Computed values

Crystal, Symmetry, Method, net spin moment [Bohr magnetons per atom]
Ba6Ge5N2, Pmmn, DFT-r2SCAN, 0.00
As2CdGeRb, "P-1, triclinic", DFT-r2SCAN, 0.00
thallium(III) sulfide (Tl2S3), "C2/c, monoclinic", DFT-r2SCAN, 0.00
Ge2NiZr2, "C2/m, monoclinic", DFT-r2SCAN, 0.00